{"formula": "Sb₆S₄Se₂Te₃", "case": "neutral Sb_S center (site 3 of 4) in a sheet, 30-atom cell, from the pure elements", "xc": "DFT-r2SCAN", "remark": "doubtful: it includes the strain energy of another functional's geometry", "defect formation energy [eV]": 1.14}
{"formula": "TiNi2Si3", "sg": "I4/mmm", "xc": "DFT-PBEsol", "frequency of the lowest Γ-point optical mode (negative values denote imaginary frequencies) [cm^-1]": 98.29}
{"formula": "TiPd₄Au₃", "sg": "C2/m", "case": "In_Au center (next to 4 Au and 8 Pd), 1 in 12", "xc": "DFT (LDA)", "remark": "doubtful: it includes the strain energy of another functional's geometry", "ΔE_sub [eV]": -1.22}
{"formula": "Au₄Ag₇", "sg": "P6̄m2", "case": "Cd_Au center (11-fold site), 1 in 16", "xc": "DFT-r2SCAN", "ΔE_sub [eV]": -0.03}
{"formula": "ordered BiSbS₁.₅Te₁.₅", "case": "sheet", "xc": "DFT-r2SCAN", "IP [eV]": 5.24}
{"formula": "Hf₅ZrC₆", "sg": "P3̄m1", "case": "neutral Hᵢ center, 36-atom cell", "xc": "DFT-HSE06", "DOS near EF (about ±0.4 eV) [states/eV per atom]": 0.095}
{"formula": "In₂Al₅P₃As₄", "sg": "R3m", "case": "Si_P center (next to 4 Al), 1 in 9", "xc": "DFT-r2SCAN", "highest spin magnetic moment among all atomic sites [μ_B]": 0.169}
{"formula": "ramsdellite-type titanium dioxide", "case": "Li_Ti center, 1 in 8", "xc": "r2SCAN+rVV10", "ΔE_sub [eV]": 10.15}
{"formula": "Zr₂Ir₂CoNiAl₂", "sg": "P4̄m2", "case": "Cu_Ni center, 1 in 4", "xc": "DFT-PBEsol", "remark": "doubtful", "net spin magnetic moment per cell [μ_B]": 4.597}
{"formula": "RbMoPO₅Cl(100)", "sg": "P4/nmm", "case": "12.9 Å film", "xc": "DFT-HSE06", "highest spin magnetic moment among all atomic sites [μ_B]": 0.900}
{"formula": "Y₈Ge₃Se₅", "sg": "R3̄m", "xc": "PET-OMat-S (machine-learned potential)", "Hill shear modulus [GPa]": 41.28, "VRH Young's modulus [GPa]": 102.9, "elastic stiffness coefficient c11 [GPa]": 120.1, "elastic stiffness coefficient c12 [GPa]": 35.33, "elastic stiffness coefficient c13 [GPa]": 48.10, "elastic stiffness coefficient c33 [GPa]": 105.0}
{"formula": "double perovskite Sr₂YSbO₆(010)", "case": "11.7 Å film", "xc": "DFT-PBEsol", "electron affinity (EA) [eV]": 3.43}
{"formula": "FePt₂", "sg": "I4/mmm", "xc": "DFT-r2SCAN", "mean atomic volume [Å^3/atom]": 14.4}
{"formula": "CrFe₂Rh₃", "sg": "Cmmm", "xc": "DFT-PBEsol", "remark": "doubtful", "frequency of the lowest Γ-point optical mode (negative values denote imaginary frequencies) [cm^-1]": 110.9}
{"formula": "Ca₂AgSi₃", "sg": "Fmmm", "case": "Pd_Ag center, 1 in 4", "xc": "LAK", "DOS near EF (about ±0.4 eV) [states/eV per atom]": 0.205}
{"formula": "Ti₆Ru₅Ir", "sg": "Immm", "xc": "DFT-r2SCAN", "cell parameter a [Å]": 4.344, "b [Å]": 6.136, "unit-cell edge length c [Å]": 13.02, "theoretical density [g cm⁻³]": 9.425, "mean nearest-neighbor separation [Å]": 2.647, "minimum atomic pair distance r_min [Å]": 2.644}
{"formula": "SrY₂F₈", "sg": "P4/mmm", "case": "S_F center, 1 in 24", "xc": "DFT-HSE06", "ΔE_sub [eV]": 5.84}
{"formula": "Ti₂Pt₃", "sg": "Fmmm", "xc": "DFT (LDA)", "DOS near EF (about ±0.4 eV) [states/eV per atom]": 0.756}
{"formula": "Co3Sn2Se2", "sg": "R-3m", "case": "Te substituting for Se, 1 in 8", "xc": "DFT-PBEsol", "ΔE_sub [eV]": 1.01}
{"formula": "CdSnGeO₄", "sg": "Pmc2₁", "case": "Si_Ge center, 1 in 4", "xc": "PET-OMAD-S (machine-learned potential)", "ΔE_sub [eV]": -0.80}
{"formula": "ordered In₀.₅Ga₀.₅Se₀.₆₂₅Te₀.₃₇₅", "sg": "Pm", "case": "neutral Ga_In center (site 1 of 4), 32-atom cell, from the pure elements", "xc": "HSE06+D3(BJ)", "remark": "doubtful: it includes the strain energy of another functional's geometry", "defect formation energy [eV]": -0.02}
{"formula": "Ta4CoP", "sg": "I422", "case": "neutral Ta-on-Co antisite, 24-atom cell", "xc": "DFT-r2SCAN", "DOS near EF (about ±0.4 eV) [states/eV per atom]": 0.631}
{"formula": "InScO2", "sg": "Ima2", "xc": "DFT-HSE06", "cell parameter a [Å]": 6.015, "b [Å]": 8.343, "unit-cell edge length c [Å]": 5.426, "theoretical density [g cm⁻³]": 4.678, "mean nearest-neighbor separation [Å]": 2.100, "average distance between In and its 3 nearest neighbours [Å]": 2.444}
{"formula": "MnCu₂Zn₆(010)", "sg": "C2/m", "case": "7.6 Å film", "xc": "DFT-HSE06", "remark": "not the ground state", "calculated E_gap [eV]": 0.00}